First-principles data

r2SCAN+rVV10//rev-vdW-DF2 run on I atom transfer from adsorbed SiIN(CH3)2 to the Si-terminated C54-TiSi2(111) surface, leaving SiN(CH3)2* (remark: not checked against measurements) finished: reaction energy at infinite separation of the adsorbed species = 0.16 eV
ωB97M-V//r2SCAN+rVV10 run on amorphous SiO2 with 4.1 OH per nm², reaction O-H* + Mo(NtBu)2(NMe2)2 → O-Mo(NtBu)2(NMe2)* + HNMe2 (Mo(NtBu)2(NMe2)2 = bis(tert-butylimido)bis(dimethylamido)molybdenum) at a full inhibitor layer of bis(dimethylamino)dimethylsilane (bound by SiMe2(NMe2)2 + H* → SiC4H12N* + C2H7N; 2.1 per nm²), less one molecule per cell,, 1.45 nm² cell (remark: not checked against measurements; one patch of a glass that a learned potential made; the reference layer relaxed to a lower form; the slab has a lower form) finished: energy change of reaction from isolated reactants to adsorbed products = -1.54 eV, ΔE_rxn (separated reactants → separated products) = -1.01 eV
RPBE//rev-vdW-DF2 run on elementary step Si3H8* + * → SiH3SiH2SiH2* + H* on tetragonal WSi2(112) with Si termination (remark: not checked against measurements) finished: reaction energy at infinite separation of the adsorbed species = -1.23 eV
optB88-vdW//rev-vdW-DF2 run on reaction Mo(cyclo[C(CHCH3)CHCHCHCHCH])(PhEt)* → Mo(PhEt)* + cyclo[C(CHCH3)CHCHCHCHCH]* on Mo(321), PhEt: ethylbenzene (remark: this method puts whole depositions too far uphill; close to its periodic image, so may depend on the cell's size) finished: reaction energy at infinite separation of the adsorbed species = -0.60 eV
RPBE//rev-vdW-DF2 run on scission of CHCHCC* into CCHCC* and H* on the (011) face of PtSi terminated by Si (axes b < a < c) (remark: not checked against measurements) finished: reaction energy at infinite separation of the adsorbed species = 0.99 eV
optB88-vdW//rev-vdW-DF2 run on the reaction CCHCHCHCCHCHC* → CHCHCHC* + CCHCHC* on Rh(111) precovered with 3.0 I per nm², 1.01 nm² cell (remark: not checked against measurements) finished: reaction energy at infinite separation of the adsorbed species = -0.11 eV
r2SCAN+rVV10 run on a-Si3N4 with 4.3 NH2/nm² and 4.3 NH/nm², reaction N-H* + HfCl4 → N-HfCl3* + HCl at a full inhibitor layer of butyltrihydroxysilane (bound by Si(nBu)(OH)3 + NH2* → SiC4H11O3* + NH3; 3.4 per nm²), less one molecule per cell,, 1.16 nm² cell (remark: not checked against measurements; its edge-sharing tetrahedra may be unusually reactive; one patch of a glass that a learned potential made; the reference layer relaxed to a lower form; the slab has a lower form) finished: energy change of reaction from isolated reactants to adsorbed products = -0.02 eV
r2SCAN+rVV10//rev-vdW-DF2 run on H elimination from adsorbed cyclo[CH2CH2CH2CH2CH2CH2] to adsorbed cyclo[CH2CH2CH2CH2CH2CH] plus adsorbed H on the Al-terminated RuAl(100) surface (remark: not checked against measurements) finished: reaction energy at infinite separation of the adsorbed species = 0.31 eV
optB88-vdW//rev-vdW-DF2 run on CO2_ads → CO_ads + O_ads on silicon-terminated NiSi2(111) (remark: not checked against measurements) finished: reaction energy at infinite separation of the adsorbed species = 0.57 eV
rev-vdW-DF2 on r2SCAN+rVV10 geometries run on Al2O3 in the amorphous state, reaction Al-O + CH3OH → Al-OCH3 + H-O of one molecule with one Al-O bond, at one 1.73 Å bond picked for a low transition state, with the attacked Al bonded to 4 O, and the leaving O to 3 Al at angles of 127° and 134° to the bond (remark: the same calculation in r2SCAN+rVV10 missed its lab check on reaction energies; a learned potential made the glass; other bonds change too; the search is unsure in glasses with a metal; the attacked bond doesn't fully break; includes a lasting rearrangement of the glass) finished: energy of the product minus that of the free molecule plus the empty glass = 1.10 eV
ωB97M-V//r2SCAN+rVV10 run on fluorinated monoclinic HfO2(-111), with 18.3 F per nm², ligand transfer F* + BCl3 → Cl* + BFCl2, which hands Cl to a top Hf atom (originally bonded to 5 F and 3 O; already with 2 Cl in place of as many F; already 2.8 Å from its original site), 1.31 nm² cell (remark: not checked against measurements; other bonds change too; the starting surface has a lower form; the surface is metastable, as it has a lower form) finished: ΔE_rxn (separated reactants → separated products) = -0.48 eV, reaction energy with products still adsorbed, relative to the separated reactants = -1.57 eV, reaction energy of the product desorption step = 1.08 eV
optB88-vdW//rev-vdW-DF2 run on surface reaction Al(CH3CH(CH2)CH3)F2(ads) → AlF2(ads) + CH3CH(CH2)CH3(ads) on the Al termination of Al3Ti(110) (remark: this method puts whole depositions too far uphill) finished: reaction energy at infinite separation of the adsorbed species = 0.57 eV
rev-vdW-DF2 run on the reaction MoCl2* → MoCl* + Cl* on Si-terminated tetragonal MoSi2(112) (remark: this method puts whole depositions too far uphill) finished: reaction energy at infinite separation of the adsorbed species = -0.19 eV
optB88-vdW//r2SCAN+rVV10 run on non-crystalline Ta2O5 with 4.7 surface OH groups per square nanometer, reaction Ru(C6H6)(chd) → Ru(C6H6)* + chd (Ru(C6H6)(chd) = (benzene)(1,3-cyclohexadiene)ruthenium), 1.27 nm² cell (remark: not checked against measurements; one patch of a glass that a learned potential made; the slab has a lower form) finished: energy change of reaction from isolated reactants to adsorbed products = 0.33 eV, ΔE_rxn (separated reactants → separated products) = 1.07 eV, byproduct desorption energy, E_des = 0.74 eV
optB88-vdW//rev-vdW-DF2 run on decomposition of surface-bound AlH3Cl to surface-bound AlH2Cl and hydrogen adatom on Ru(0001) (remark: this method puts whole depositions too far uphill) finished: reaction energy at infinite separation of the adsorbed species = 0.01 eV
r2SCAN+rVV10//rev-vdW-DF2 run on reaction Al(Me-amd)* → Al* + Me-amd* on Al-terminated θ-CuAl2(001) precovered with 10.9 Al per nm², 1.46 nm² cell, Me-amd: N,N'-dimethylacetamidinate (remark: this method puts whole depositions too far uphill; the surface itself rearranges; an adsorbed state may be short-lived) finished: reaction energy at infinite separation of the adsorbed species = -0.03 eV
HSE06-D3(BJ)//r2SCAN+rVV10 run on Si(001)-(2×1) with spectator H adatoms and a single C atom buried directly below the reaction site, reaction Cl* + H* → HCl(g) (recombinative desorption) at neighbouring atoms of two dimers in one row (Si-Cl and Si-H), 2.36 nm² cell (remark: not checked against measurements) finished: energy of reaction to the separated products = 3.29 eV, reaction energy, final state = products on the surface before desorption = 3.00 eV, E_des (product) = 0.29 eV
rev-vdW-DF2 run on the reaction BHOC(CH3)(CHC(CH3)(O))* → acac* + BH* on Ni(111), acac: acetylacetonate (remark: not checked against measurements) finished: reaction energy at infinite separation of the adsorbed species = 0.61 eV
optB88-vdW//rev-vdW-DF2 run on the reaction CH3C(CH)N* → CH3C(C)N* + H* on Al/Ni-terminated NiAl(110) (remark: not checked against measurements) finished: reaction energy at infinite separation of the adsorbed species = 0.52 eV
rev-vdW-DF2//r2SCAN+rVV10 run on Re(0001) with 1.0 F per nm² on its terrace, etch step *ReF5 + *F → ReF6(g) (the Re is an adatom, and takes F from the terrace), 1.05 nm² cell (remark: not checked against measurements) finished: ΔEr for forming the adsorbed products, before they desorb = 0.96 eV
rev-vdW-DF2//r2SCAN+rVV10 run on clean TiN (100) facet, reaction [C2H6N]* + Ru(EtCp)2 → EtCp* + [C2H6N]Ru(EtCp) (Ru(EtCp)2 = bis(ethylcyclopentadienyl)ruthenium) at a full inhibitor layer of bis(dimethylamino)dimethylsilane (bound by SiMe2(NMe2)2 → SiC4H12N* + C2H6N*; 1.1 per nm²), less one molecule per cell,, 1.78 nm² cell (remark: not checked against measurements; the separated products may be too high) finished: ΔE_rxn (separated reactants → separated products) = 2.35 eV
rev-vdW-DF2//r2SCAN+rVV10 run on hydroxylated tetragonal SrTiO3(001), SrO-ended, with 3.3 OH that bridge two Sr and 3.3 lattice OH per nm², etch step HCl(g) → Cl (on 2 Sr) + H (on 1 OH) (HCl splitting its H-Cl bond, starting over Sr and O), 1.21 nm² cell (remark: not checked against measurements; the surface is metastable, as it has a lower form) finished: reaction energy relative to the separated reactants = -1.57 eV, energy of the lowest-lying product found for the same dissociation relative to the separated reactants (connectivity may differ from that written) = -1.92 eV
RPBE//rev-vdW-DF2 run on decomposition of adsorbed TaNF2 to adsorbed TaNF and adsorbed F on the nitrogen-terminated (10-11) face of ε-TaN (remark: this method puts whole depositions too far uphill) finished: reaction energy at infinite separation of the adsorbed species = -0.29 eV
rev-vdW-DF2//r2SCAN+rVV10 run on ZnF2(110) slab, ligand transfer F* + HCl → Cl* + HF, which hands Cl to a top Zn atom (originally bonded to 5 F), 1.65 nm² cell (remark: not checked against measurements) finished: ΔE_rxn (separated reactants → separated products) = -0.10 eV, reaction energy with products still adsorbed, relative to the separated reactants = -0.78 eV, reaction energy of the product desorption step = 0.69 eV, overall reaction energy for the lowest-energy surface structure found, separated reactants to separated products = -0.29 eV
optB88-vdW//rev-vdW-DF2 run on surface step Ir(CH2CHCH2)* + H* → Ir* + CH3CHCH2* on an Ir(111) surface (remark: this method puts whole depositions too far uphill) finished: reaction energy at infinite separation of the adsorbed species = 0.86 eV
RPBE//rev-vdW-DF2 run on the reaction cyclo[CH(CH2CH3)CH2CH2CH2CH2]* → cyclo[C(CH2CH3)CH2CH2CH2CH2]* + H* on Co(0001) (remark: not checked against measurements) finished: reaction energy at infinite separation of the adsorbed species = 1.06 eV
rev-vdW-DF2 on r2SCAN+rVV10 geometries run on hydrogenated amorphous silicon carbonitride (SiCN:H) with 39% H (modelled as Si36N22C28H54), reaction Si-N + HCl → Si-Cl + H-N of one molecule with one Si-N bond, lowest found in a search over such bonds (remark: the same calculation in r2SCAN+rVV10 missed its lab check on reaction energies; the glass is a bond-switching model) finished: energy of the product minus that of the free molecule plus the empty glass = -1.45 eV
r2SCAN+rVV10 run on amorphous Si4O5N2, reaction Si-N + H2O → Si-OH + H-N of one molecule with one Si-N bond, lowest found in a search over such bonds (remark: this method missed its lab check on reaction energies; a learned potential made the glass) finished: energy of the product minus that of the free molecule plus the empty glass = -2.56 eV
r2SCAN+rVV10//rev-vdW-DF2 run on dissociation of adsorbed Ti(C2H5)F3 into adsorbed Ti(C2H4)F3 and an adsorbed H atom on Al-terminated γ-TiAl(110) (remark: this method puts whole depositions too far uphill; the slab's lower magnetic state isn't used) finished: reaction energy at infinite separation of the adsorbed species = 0.26 eV
r2SCAN+rVV10 run on Si(100)-2×1 surface with one OH and one H per dimer and all OH groups aligned on one side of the row, reaction O-H* + MgCp2 → O-Mg(C5H5)* + CpH (first ligand exchange), 1.18 nm² cell (remark: not checked against measurements) finished: ΔE_rxn (separated reactants → separated products) = -0.79 eV, relative energy of the adsorbed product state before desorption (separated reactants = 0) = -0.92 eV, energy cost of releasing the product molecule from the surface into the gas phase = 0.13 eV
r2SCAN+rVV10//rev-vdW-DF2 run on step Ta(CH3)3Cl2* + H* → Ta(CH3)2Cl2* + CH4* on TaSi2(10-12) with Si termination (remark: this method puts whole depositions too far uphill; the surface itself rearranges) finished: reaction energy at infinite separation of the adsorbed species = -0.75 eV
r2SCAN+rVV10 run on bare tungsten(110), reaction [C2H5O]* + Hf(MeCp)2Me(OMe) → Me* + [C2H5O]Hf(MeCp)2(OMe) (Hf(MeCp)2Me(OMe) = methoxo(methyl)bis(methylcyclopentadienyl)hafnium) at a full inhibitor layer of ethanol (bound by EtOH → C2H5O* + ½ H2; 6.7 per nm²), less one molecule per cell,, 1.48 nm² cell (remark: not checked against measurements; the reference layer relaxed to a lower form) finished: energy change of reaction from isolated reactants to adsorbed products = -0.77 eV, ΔE_rxn (separated reactants → separated products) = -0.31 eV